Computed values

Q: What does r2SCAN give for NiAu6Zn5 [Immm]?
A: The states at the Fermi level per eV per atom of its element (Ni 3d) is 1.01, the states at the Fermi level per eV per atom of its element (Au 5d) is 0.074 and the states at the Fermi level per eV per atom of its element (Zn 3d) is 0.006.

Task: estimate the r²SCAN+U result for Rb4NpF10 [I4/m].
Answer: states at the Fermi level per eV per atom of its element (Np 6d) 0.00, states at the Fermi level per eV per atom of its element (Np 5f) 4.18 and states at the Fermi level per eV per atom of its element (F 2p) 0.35